compound, space group, system, method, (+/0) charge transition level above the VBM [eV], (+/0) charge transition level below the CBM [eV]
AlCuSe4Zn2, I-42m, Mg replacing Cu, r2SCAN with HSE06 band edges, 2.21, 0.02